Calculated properties

## Zn4Se3S [Cm]
SevenNet-0 (machine-learned potential) results
energy relative to the composition-weighted average of ZnSe and ZnS in their P63mc forms: 8.480 meV atom⁻¹